{"compound": "a-SiO₂ (4.1 OH/nm²)", "system": "reaction O-H* + Ru(EtCp)2 → O-Ru(EtCp)* + EtCpH (Ru(EtCp)2 = bis(ethylcyclopentadienyl)ruthenium) at a full inhibitor layer of 1,2,4-triazole (bound by triazole + OH* → C2H2N3* + H2O; 3.4 per nm²), less one molecule per cell,, supercell area 1.45 nm², p_gas = 10 Pa", "method": "transition-state theory on optB88-vdW//r²SCAN+rVV10", "remark": "not checked against measurements; one patch of a glass that a learned potential made; the slab has a lower form; with estimated vibrations", "Arrhenius activation energy of the reaction from the adsorbed state (250 °C) [eV]": 2.01, "log10 of the rate constant of the reaction from the adsorbed state in s⁻¹ (250 °C)": -8.3, "log10 of the reverse rate constant in s⁻¹ (250 °C)": 4.5, "Arrhenius activation energy of desorption of the gaseous product (250 °C) [eV]": 1.37, "log10 of the rate constant of desorption of the gaseous product in s⁻¹ (250 °C)": 4.6, "log10 of the reaction probability per collision (250 °C)": -16.6}
{"compound": "amorphous Si₃N₄ with 4.3×10¹⁴ cm⁻² NH₂ and 4.3×10¹⁴ cm⁻² NH", "system": "reaction [C2H3O2]* + Ru(PhEt)(Et-chd) → [C2H3O2]Ru(PhEt)* + Et-chd (Ru(PhEt)(Et-chd) = (1-ethyl-1,4-cyclohexadiene)(ethylbenzene)ruthenium) at a full inhibitor layer of acetic acid (bound by AcOH + NH2* → C2H3O2* + NH3; 4.3 per nm²), supercell area 1.16 nm², p_gas = 10 Pa", "method": "transition-state theory on rev-vdW-DF2//r²SCAN+rVV10", "remark": "not checked against measurements; crowded by its periodic images; from a constrained structure, not a true saddle; its edge-sharing tetrahedra may be unusually reactive; one patch of a glass that a learned potential made; the products lie above the transition state; the slab has a lower form; with estimated vibrations", "Arrhenius activation energy of the reaction from the adsorbed state (250 °C) [eV]": 2.56, "log10 of the rate constant of the reaction from the adsorbed state in s⁻¹ (250 °C)": -9.2}